When WSr2O5 in C2/m is calculated with DFT-r2SCAN, the density ρ is 6.73 g/cm³, the energy above the convex hull of competing phases is -9 meV/atom and the cohesive energy is 6.19 eV/atom.
When Co3F10 in P-1 is calculated with r²SCAN+U, the ΔEf is -1.94 eV/atom.
We ran DFT-r2SCAN on BeB2C2 in P6_3/mmc and found that its density ρ is 2.33 g/cm³, its energy above the convex hull of competing phases is 36 meV/atom and its cohesive energy is 6.41 eV/atom.
We ran DFT-r2SCAN on CaAgSb in Pnma and found that its net magnetic moment μ is 0.00 μB/atom.
When CrMgAs in P4/nmm is calculated with r²SCAN+rVV10, the maximum local magnetic moment is 3.36 μB, the saturation magnetisation μ_0M_s is 0.00 T, the Fermi-level spin polarization magnitude is 0.0 % and the energy change from FM to the most stable non-FM ordering is -429 meV per magnetic atom.
When CsInCl3 in R-3 is calculated with r²SCAN+rVV10, the volume per atom is 32.3 Å³/atom.
When NiCo2O4 in Imma is calculated with DFT-PBE, the ΔEf is -0.82 eV/atom.
When Na2PtH6 in Fm-3m is calculated with DFT-PBE, the volume per atom is 11.1 Å³/atom.